compound, method, remark, reaction energy with each species adsorbed separately [eV]
"Rh(CH2CHCH2)3* ⟶ Rh(CH2CHCH2)2(CH2CCH2)* + H* at the Si-terminated (011) facet of RhSi (MnP structure type, lattice constants b < a < c)", rev-vdW-DF2, this method puts whole depositions too far uphill, -1.23